Simulation summary

Hf<sub>5</sub>C<sub>4</sub>P (Immm) / MACE-MPA-0 (machine-learned potential) / formation energy from the elements: -0.98 eV per atom
Al<sub>5</sub>AgCo<sub>4</sub> (P4/mmm) / PBEsol / wavenumber of the lowest-lying optical phonon at the Brillouin zone centre (negative if imaginary): 66.52 cm⁻¹
4H-ZnS (P63mc), +3.6% shear strain between [0001] and [1-100] / GLLB-SC / hole conductivity effective mass (directional harmonic mean): 0.480 m_e [lab value: unstrained ZnS (phase not stated): hole mass 0.57 m_e (weighted average)]
Fe<sub>3</sub>LaGe<sub>2</sub> (P6<sub>3</sub>/mmc), ferromagnetically ordered / PBEsol / net spin moment: 0.73 μB per atom
CaS2C2O6Br6 (R-3) / SevenNet-0+D3(BJ) (machine-learned potential) / formation energy from the elements: -0.99 eV per atom
Hf<sub>2</sub>Ge (I4/mcm), [110] axis strained uniaxially by +3% / r2SCAN / density of states within about 0.2 eV of the Fermi energy: 0.377 states/eV per atom / stress along the uniaxial loading direction (positive for tension): 6.048 GPa
SnGe<sub>3</sub>Se<sub>2</sub>Te<sub>2</sub> (R3m), -2.25% [1-100] uniaxial strain, lateral dimensions fixed / rev-vdW-DF2 / E(ε) − E(0): 4.170 meV per atom / stress along the uniaxial loading direction (positive for tension): -2.211 GPa
SnCu<sub>4</sub>Mg<sub>3</sub> (I4/mmm), lattice parameters set to Mg<sub>3</sub>Cu<sub>4</sub>Al values / LDA / density of states within about 0.2 eV of the Fermi energy: 0.232 states/eV per atom